DFT results

At the DFT-r2SCAN level, Ba2IrNiZn6 in R-3m shows a formation energy per atom of -0.32 eV/atom.
According to DFT-r2SCAN, IrCo2Pt in P4/nmm has a net magnetization of 1.22 μ_B/atom.
At the DFT-HSE06 level, the (001) surface plane of HfRh3Zr2 in Immm (t_film = 14.9 Å) shows a WF of 4.01 eV.
According to DFT-PBEsol, a (100) surface slab of Ge2LaPtRh (~8 Å thick, indexed on the ordered crystal's axes) has a WF of 4.09 eV.
According to DFT-PBEsol, the (100) surface plane of Pt7Sn3 in C2/m (t_film = 22.8 Å) has a density of states N(E) averaged over approximately EF ± 0.2 eV of 0.286 states/eV per atom.
At the DFT-r2SCAN level, the (010) surface plane of Cd3HgS3Se in Cm (t_film = 6.3 Å) shows a surface energy of 0.36 J/m^2.
At the DFT-HSE06 level, a neutral vacancy on the hafnium sublattice in CHfZr in P3m1 (27-atom cell, μi = μi(pure element)) (remark: doubtful: it includes the strain energy of another functional's geometry) shows a formation energy E_f of 4.98 eV.
At the BEEF-vdW level, a neutral vacancy on the indium sublattice (site 5 of 5) in AgIn5Ni2Pd2 in P3m1 (30-atom cell, μi = μi(pure element)) shows a formation energy E_f of 1.88 eV.